C on S's site beside C on S's site in the same plane in free-standing monolayer 2H-MoS2 was studied in HSE (remark: not checked against measurements), where its association energy for neutral pair from neutral constituents (> 0 is attractive) equals 0.04 eV.
Within RPBE, Si–vacancy pair on the Ta sublattice in TaSi2 (P6_222) (remark: not checked against measurements) is found to have an association energy for Ta vacancy and Si on Ta's site (> 0 is attractive) of 0.31 eV.
Hf–vacancy pair on the Al sublattice in AlHf (Cmcm) was studied in RPBE (remark: not checked against measurements), where its association energy for Al vacancy and Hf on Al's site (> 0 is attractive) equals 0.22 eV.
free-standing 2H-WS2 ML with Nb at one W site and an H atom adsorbed beside it was studied in r2SCAN+rVV10 (remark: the same atoms are lower as another defect; not checked against measurements), where its association energy for neutral pair from neutral constituents (> 0 is attractive) equals 1.62 eV.
Within GGA-PBEsol, Ru on Al's site paired with one Al vacancy in RuAl (Pm-3m) (remark: not checked against measurements; its lowest form is Ru vacancy plus 2 × Ru on Al's site; uses lower magnetic states in which it wasn't relaxed) is found to have an association energy for Ru vacancy and 2 × Ru on Al's site (> 0 is attractive) of 0.93 eV.